First-principles data

DFT-HSE06 run on bixbyite In2O3 (Ia-3), Mg on In's site next to a vacancy of O, charge +2, spin 1/2, on the In site with 6 O at a mean 2.19 Å, about C1 symmetry, nucleus: In with 5 O at 2.10 to 2.21 Å, 2.61 Å from the atom with the most spin finished: e²Qq/h of ¹¹⁵In = -135 MHz, ηQ = 0.40, atomic spin population (Voronoi partitioning) = -0.003 electrons, s-projected spin magnetization within the atom's PAW sphere = -0.006 electrons, p-projected spin magnetization within the atom's PAW sphere = -0.005 electrons, d contribution to the site's PAW-sphere spin magnetisation = 0.005 electrons
r2SCAN on HSE06 geometries run on IGZO (InGaZnO4) (P2/m), iridium substituting for gallium (IrGa), Ga and Zn ordered in rows, charge +3, spin 1/2, about Cs symmetry, nucleus: In with 6 O at 2.12 to 2.31 Å, 3.71 Å from the atom with the most spin, mean of 2 alike (remark: the sign means little, as η is near 1) finished: e²Qq/h of ¹¹⁵In = 159 MHz